Compound	Symmetry	Theory	Formation energy [eV per atom]
ordered Sc2In0.5Ga0.5N	P-6m2	optB86b-vdW	-1.33